| Crystal | Method | Remark | Standard deviation over sites of the lowest single-hop barrier (charge -1, F moves to another place) [eV] |
|---|---|---|---|
| interstitial F in amorphous InGaZnO4 (cooled at 270 K/ps) | r2SCAN | a learned potential made the glass; not checked against measurements; a lower hop is often missed; one hop doesn't show how mobile it is | 0.52 |